First-principles data

Calculations on 2H-MoTe2:P (P63/mmc, [P] = 2.6×10²⁰ cm⁻³, 1% of Te sites) (periodically doped bulk layered solid, neutral dopants, cell held at the pristine r2SCAN+rVV10 size and shape, no spin-orbit interaction) with LAK on r2SCAN+rVV10 geometries (remark: not checked against measurements) yield a conduction-band shift ΔE_c relative to the undoped crystal, aligned at the host cores of 0.016 eV, a spectral weight retained by the conduction band edge of 98 %, a CBM weight on P of 0.1 % and a CBM exchange splitting ΔE_ex (minority − majority) of 0.010 eV.